InGaZnO4 in a low-density amorphous state at 5.53 g/cm³, Ga atom (bonded to 5 O; 2.78 Å from the defect) at interstitial H (charge -1; as a hydroxyl; nearest metals Ga at 2.2 Å, Zn at 2.4 Å, In at 2.7 Å, Ga at 2.8 Å and Zn at 2.9 Å)
functional: r²SCAN
remark: such values missed their lab check; a learned potential made the glass; metals trap two of the electrons, and in HSE06 such forms are almost never as stable as charge +1; includes a lasting rearrangement of the glass
⁷¹Ga quadrupolar coupling constant C_Q: -6.6 MHz
asymmetry parameter η of the electric field gradient tensor: 0.82